Computed values

We ran RPA@r2SCAN on Li$_{4}$PtO$_{4}$ (space group No. 87) and found that its E$_{f}$ is -1.51 eV atom⁻¹.
We ran GGA-PBEsol on Zr$_{2}$N$_{2}$O (space group No. 12) (+2% biaxial strain in the (100) plane) and found that its E$_{strain}$ is 9.899 meV/atom and its average in-plane normal stress (+ tensile, − compressive) is 6.339 GPa.
When HfW$_{4}$Se$_{5}$Te$_{5}$ (space group No. 156) is calculated with HSE, the theoretical bandgap is 0.00 eV.
We ran MACE-MPA-0 (machine-learned potential) on SrHfN$_{2}$O$_{8}$ (space group No. 147) and found that its bulk modulus K is 55 GPa.